Calculated properties

With PET-OMat-S (machine-learned potential), we obtain for InGa3AlAs5 (Imm2) (remark: without LO-TO splitting) a highest phonon wavenumber at q = 0 (without LO–TO splitting) of 360 cm⁻¹.

Calculations on hexagonal AsTeBr (P6_3mc) with PET-OMat-S+D3(BJ) (machine-learned potential) yield a lowest Γ-point phonon frequency excluding acoustic modes (imaginary reported as negative) of 23.50 cm⁻¹, an average κL at 300 K of 2.782 W/m-K, a basal-plane (⊥ c) lattice thermal conductivity at T = 300 K of 3.821 W/m-K, a c-axis lattice thermal conductivity at 300 K of 0.705 W/m-K and an isotopically pure lattice thermal conductivity κ_pure at 300 K, averaged over x, y and z of 2.806 W/m-K.

With MACE-MPA-0 (machine-learned potential), we obtain for orthorhombic YTiNO2 (I2_12_12_1) (remark: without LO-TO splitting) a highest phonon wavenumber at q = 0 (without LO–TO splitting) of 803 cm⁻¹.

With HSE06, we obtain for monoclinic ordered Ga0.6In0.4P0.8Sb0.2 (Cm) a calculated min. direct gap of 1.380 eV and a direction-averaged hole mass mh (harmonic mean) of 0.182 m0.